DFT results

When the (111) facet of Ca<sub>3</sub>Ba<sub>2</sub>B<sub>2</sub>C<sub>3</sub>N<sub>4</sub> (Fmmm, #69) is calculated with r2SCAN (remark: may be polar), the surface formation energy is 1.15 J m⁻².

When the (01-13) facet of CsNO<sub>2</sub> (P3<sub>1</sub>21, #152) is calculated with r2SCAN, the surface formation energy is 0.13 J m⁻².

We ran r2SCAN+rVV10 on the (0001) facet of Cd<sub>2</sub>Ca<sub>2</sub>As<sub>2</sub>Se (R-3m, #166) and found that its surface formation energy is 0.69 J m⁻².

When the (100) facet of IrSrBa (P2<sub>1</sub>/m, #11) is calculated with r2SCAN+rVV10, the surface formation energy is 0.33 J m⁻².

When the (10-14) facet of AgLuS<sub>2</sub> (R-3m, #166) is calculated with r2SCAN, the surface formation energy is 0.46 J m⁻².

We ran r2SCAN on the (001) facet of ordered NiGe<sub>0.5</sub>Si<sub>0.5</sub> (P2<sub>1</sub>/m, #11) (non-spin-polarized) and found that its surface formation energy is 1.43 J m⁻².

We ran r2SCAN on the (102) surface of Pt2AuAl (P4/mmm) and found that its surface formation energy is 1.43 J m⁻².

When the (1-20) facet of Hf<sub>5</sub>HgBa<sub>24</sub>O<sub>36</sub> (P-1, #2) is calculated with r2SCAN, the surface formation energy is 0.66 J m⁻².

We ran r2SCAN on the (211) facet of cubic spinel Zn<sub>2</sub>GeO<sub>4</sub> and found that its surface formation energy is 1.31 J m⁻².

We ran r2SCAN on the (001) surface of Ti3CuAu2 (Pmma) and found that its surface formation energy is 1.65 J m⁻².

We ran r2SCAN+rVV10 on the (0001) facet of Mg<sub>4</sub>As<sub>2</sub>O (R-3, #148) and found that its surface formation energy is 0.59 J m⁻².

We ran PBEsol on the (30-31) facet of WC-type NbN (P-6m2, #187) and found that its surface formation energy is 2.96 J m⁻².